- K2ZrF6 in P-31m, no. 162: PBEsol static dielectric constant ε_0 6.1
- Sr2ThCu2S5 in C2/m, no. 12: PBEsol (remark: doubtful) static dielectric constant ε_0 16.8